transition-state theory on optB88-vdW//r²SCAN+rVV10 predicts that (cyclopentadienyl)tris(dimethylamido)hafnium adsorbed on a full inhibitor layer of butylphosphonic acid (bound by BuPO3H2 + OH* → PC4H10O3* + H2O; 3.4 per nm²), less one molecule per cell, on amorphous SiO<sub>2</sub> film surface with an areal OH density of 4.1/nm² (1.45 nm² cell, gas at 10 Pa) (remark: not checked against measurements; one patch of a glass that a learned potential made; the slab has a lower form; with estimated vibrations) has a base-10 logarithm of the equilibrium fractional coverage of the intact adsorbate at 250 °C, without reactions of -2.6. transition-state theory on ωB97M-V//r²SCAN+rVV10 gives MoO2Cl2 adsorbed on a full inhibitor layer of acetic acid (bound by AcOH + NH2* → C2H3O2* + NH3; 4.3 per nm²) on amorphous Si3N4 with 4.3 NH2 and 4.3 NH per nm² (1.16 nm² cell, gas at 10 Pa) (remark: not checked against measurements; one patch of a glass that a learned potential made; the slab has a lower form; with estimated vibrations) a base-10 logarithm of the equilibrium fractional coverage of the intact adsorbate at 400 °C, without reactions of -5.0.